Calculated properties

[r²SCAN+rVV10] AlMe2(OiPr) adsorbed on bare monoclinic HfO2(001), coverage 0.95 per nm², intact (remark: the surface is metastable, as it has a lower form; at best metastable, as a reacted form is lower in r2SCAN+rVV10; a bond of the surface opens): deformation energy of the surface = 0.92 eV, deformation energy of the adsorbate = 1.42 eV, interaction energy of the deformed adsorbate and surface = -6.53 eV, nonlocal dispersion term of the adsorption energy = -0.61 eV